DFT results

* SiH(CH3)3 adsorbate on Ir(111) predosed with 1.9 hfac per square nanometre, 1.61 nm² cell, hfac: hexafluoroacetylacetonate: rev-vdW-DF2 (remark: this method missed its lab check on clean surfaces) adsorption energy, with more negative values meaning stronger binding -0.59 eV